First-principles data

With RPBE//r2SCAN+rVV10, we obtain for the reaction O-H* + Si2Cl6 → O-Si(SiCl3)Cl2* + HCl (first ligand exchange; SiCl3 = trichlorosilyl) on α-Al2O3(0001), hydroxylated, 15.3 bridging OH groups/nm² (A = 1.37 nm² per surface cell) (remark: not checked against measurements; that state lies past the path's highest saddle) a ΔE_ads before reaction (negative if bound) of 1.11 eV. Calculations on an F atom (bonded to Si of the surface; one of 2 alike) of reacted XeF2 (split into Xe (with no bond to the surface) and 2 × F (on Si)) on CoSi2(111) (bare, Si-Co-Si termination) (surface coverage 0.91 nm⁻²) with PBEsol ΔSCF on r2SCAN+rVV10 geometries (remark: not checked against measurements; other products may be lower) yield a F 1s binding energy shift relative to F bonded to Xe in gas-phase XeF2 (work function of the adsorbate-free surface added) of -1.60 eV. With LAK on r2SCAN geometries, we obtain for an O atom (bonded to 1 In, 1 Ga and 2 Zn; 3.27 Å from the defect) at interstitial H (charge -1; as H on metal; nearest metals Zn at 1.6 Å, Ga at 1.9 Å, Zn at 2.7 Å, Zn at 3.0 Å and Zn at 3.6 Å) in amorphous InGaZnO4 (remark: such values missed their lab check; a learned potential made the glass; usually not the lowest form at this charge) a NQCC C_Q for ¹⁷O of -2.69 MHz. Calculations on CH3NC* dissociation to CH2NC* + H* at the (111) surface of molybdenum with r2SCAN+rVV10//rev-vdW-DF2 (remark: the same calculation in rev-vdW-DF2 missed its lab check) yield an activation barrier relative to the adsorbed reactant of 0.68 eV. Calculations on polar orthorhombic (Pca21) Hf0.5Zr0.5O2 with Al on 6.25% of the cation sites and compensating vacancies on 1.56% of the O sites (clamped to the polar phase's (111) plane at +1% biaxial strain, in its own lowest orientation, one quasi-random Hf15Zr15Al2O63 cell) with HSE06 on r2SCAN+rVV10 geometries (remark: not checked against measurements) yield a ΔE_HOMO relative to the polar Pca2_1 film, aligned at the anions of 0.00 eV and an E_CBM − E_CBM(polar Pca21 film), aligned at the anions of 0.00 eV. Calculations on the reaction Si-H + H2S → Si-SH + H2 of one molecule with one Si-H bond in a-SiN:H with 20 at.% H (Si44N62H26 model) (local environment of one 1.48 Å bond selected for low product-state energy: target Si linked to 1 H and 3 N, outgoing H to 1 Si) with r2SCAN+rVV10 (remark: not checked against measurements; the glass is a bond-switching model) yield an E(pre-reaction complex) − E(empty glass) − E(free molecule) of -0.69 eV. With DFT (r2SCAN), we obtain for monoclinic Hf0.5Zr0.5O2, space group P21/c, with Sn substituted on 12.5% of the cation sublattice (fully relaxed, single Hf14Zr14Sn4O64 SQS) (remark: not checked against measurements) a mean optical dielectric constant of 4.66. Calculations on the reaction AsH3(g) → AsH2* + H* (dissociative adsorption; AsH2 goes to the Al atom and H to the As atom) at two bonded surface atoms (bare Al and bare As) on bare AlAs(110) (A = 1.36 nm² per surface cell) with r2SCAN+rVV10 (remark: this method missed its lab check on barriers; a higher saddle may lie on the way) yield a barrier height referenced to the adsorbed state of 1.11 eV, a ΔETS with reactants at infinite separation as reference of 0.29 eV and a backward reaction barrier of 0.55 eV. Calculations on the initial uptake of HfCl4 after the inhibitor pyridine (100 Pa; a layer with a one-molecule gap in each cell wherever it stays) on bare Cu(111) vs. a-HfO2 (6.7 OH/nm²) (at 10 Pa precursor) with transition-state theory on r2SCAN+rVV10 (no better than guessing on published processes) (remark: this method missed its lab check on sticking probabilities; first steps on ideal surfaces, not a film's selectivity; one patch of a glass that a learned potential made; the limits are for a further step that takes 1 s or no time; this approach missed its lab check on selectivity; uptake on Cu(111) is rough; uptake on HfO2 may be too high) yield a lower bound on log10(r_uptake on Cu(111) / r_uptake on HfO2) at 150 °C of -7.9, a lower bound on log10(r_uptake on Cu(111) / r_uptake on HfO2) at 250 °C of -9.4, a lower bound on log10(r_uptake on Cu(111) / r_uptake on HfO2) at 350 °C of -7.2, an orders of magnitude by which uptake on Cu(111) is faster than on HfO2 at 150 °C, upper limit of 0.0, an orders of magnitude by which uptake on Cu(111) is faster than on HfO2 at 250 °C, upper limit of 0.0 and an orders of magnitude by which uptake on Cu(111) is faster than on HfO2 at 350 °C, upper limit of 0.0. Calculations on an isolated pair of neutral Ga and Ge atoms (lowest electronic state found, classical scattering by the repulsive part of the potential, by centre-of-mass energy) with scalar-relativistic r2SCAN (remark: not checked against measurements) yield a transport cross section at 100 eV of 3.66 Å², a transport cross section at 300 eV of 2.34 Å², a transport cross section at 1000 eV of 1.30 Å² and a transport cross section at 3000 eV of 0.662 Å². With transition-state theory on optB88-vdW//r2SCAN+rVV10, we obtain for the reaction MoO2Cl2 → MoO2Cl* + Cl* at a full inhibitor layer of HCOOH (bound by HCOOH → CHO2* + ½ H2; 5.6 per nm²) on clean (100)-oriented TiN surface (in-plane cell area 1.78 nm², pressure of the gas 10 Pa) (remark: not checked against measurements; from a constrained structure, not a true saddle; the inhibitors move aside, over an unknown barrier; with estimated vibrations) a log10 of the surface reaction rate constant relative to the adsorbed state, k in s⁻¹, T = 400 °C of -3.1. With PBEsol on r2SCAN geometries, we obtain for Mg_i in amorphous TaC (atom relaxed after insertion at the largest voids, unweighted mean over sites) (remark: not checked against measurements; a learned potential made the glass; the glass settled further at some sites) a solution energy relative to bulk Mg of -0.91 eV.